First-principles data

rhombohedral GeSi₄C₄Sn (space group #160), -0.8% biaxial strain in the (0001) plane / PBE (remark: doubtful) / energy relative to the unstrained cell 1.946 meV/atom
orthorhombic Pd₂LiAg₃H₄ (space group #38) / PBEsol / density of states within about 0.2 eV of the Fermi level 0.152 states/eV per atom